DFT results

| Formula | Symmetry | System | Method | Remark | Work function Φ [eV] |
|---|---|---|---|---|---|
| intermetallic ScAg8Zn2 | - | (110) thin film, about 8 Å thick (on the ordered crystal's own axes), with Cd for the outermost Ag | PBEsol | - | 4.23 |
| hexagonal intermetallic BaAu5(10-10) surface | #191 | 12.0 Å film | HISS | - | 4.59 |
| tetragonal intermetallic RuNiCuAl2(110) surface | #107 | 4.2 Å film | HISS | - | 4.94 |
| tetragonal intermetallic ScHfIr2(110) surface | #123 | 6.6 Å film | optB88-vdW | - | 4.52 |
| tetragonal hafnium nickel silicide Hf4NiSi(101) surface | #124 | 6.0 Å film | HSE06 | - | 3.62 |
| tetragonal intermetallic PdCu2(001) surface | #139 | 13.4 Å film | vdW-DF-cx | - | 4.20 |
| tetragonal intermetallic BaMgAg(100) surface | #129 | 7.0 Å film | PBEsol | - | 2.82 |
| tetragonal intermetallic Sc5ZrIn4(110) surface | #123 | 7.0 Å film | PBEsol | - | 3.85 |
| zirconium copper arsenide Zr6CuAs2 | - | (10-10) thin film, about 13 Å thick (on the ordered crystal's own axes), with Ti for the outermost Zr | r2SCAN | doubtful | 3.55 |
| tetragonal intermetallic Ni3Fe(100) surface | #129 | 3.7 Å film | PBEsol | - | 4.49 |
| orthorhombic palladium germanide Pd2Ge3(001) surface | #62 | 9.5 Å film | optPBE-vdW | - | 4.71 |
| tetragonal intermetallic NiAu2(110) surface | #139 | 6.0 Å film | PBEsol | - | 5.37 |
| tetragonal rhodium zinc silicide Rh5Zn4Si(101) surface | #123 | 5.8 Å film | r²SCAN+D3(BJ) | - | 4.34 |
| orthorhombic rhodium boride Rh2B(001) surface | #58 | 9.4 Å film | r2SCAN | - | 4.99 |
| orthorhombic titanium ruthenium arsenide Ti5Ru6As(001) surface | #71 | 12.9 Å film | PBEsol | - | 4.66 |
| YCuSi | P-6m2 | (11-20) surface, 12.2 Å film | r2SCAN | - | 3.99 |
| tetragonal ytterbium iron germanide YbFe4Ge2(100) surface | #136 | 7.1 Å film | PBEsol | - | 4.52 |
| Ti5In2Sn | I4/mmm | (100) surface, 6.2 Å film | LDA | - | 4.28 |
| triclinic intermetallic Ag8Cu(100) surface | #2 | 9.4 Å film | PBEsol | - | 4.31 |
| intermetallic ScZr2Fe | - | (001) thin film, about 8 Å thick (on the ordered crystal's own axes), with Mn for the outermost Fe | r2SCAN | - | 3.59 |
| orthorhombic CoTeI | #59 | 2D slab, 2 layers | HSE06 | - | 5.08 |
| RbCuF3 | - | (100) film, about 12 Å thick, with H for the outermost F | r2SCAN | doubtful | 4.64 |
| HfTiCu | P4/mmm | (110) surface, 8.6 Å film | r2SCAN | - | 4.03 |
| tetragonal intermetallic ZrRh5In4(110) surface | #123 | 9.2 Å film | PBEsol | - | 4.62 |
| tetragonal LaPdGeN(100) surface | #129 | 7.9 Å film | LDA | - | 3.29 |
| tetragonal nickel hafnium germanide Ni2HfGe2(100) surface | #129 | 5.6 Å film | PBEsol | - | 4.41 |
| VNICl3 | - | S at the Cl position (S(Cl)) (site 3 of 3) in a sheet, 16.7% S | optPBE-vdW | doubtful | 6.66 |
| intermetallic TaPt2 | - | (001) thin film, about 10 Å thick, with Ag for the outermost Pt | optB86b-vdW | - | 5.05 |
| barium silver silicide Ba2AgSi | - | (11-20) thin film, about 9 Å thick (on the ordered crystal's own axes), with Au for the outermost Ag | r2SCAN | - | 2.43 |
| AgCuSn | F-43m | (110) surface, 4.3 Å film | optB86b-vdW | - | 4.37 |
| YbAl2Ge2 | - | (0001) film, about 14 Å thick | PBEsol | - | 4.20 |
| orthorhombic copper germanide Cu5Ge(100) surface | #65 | 7.3 Å film | HISS | - | 4.61 |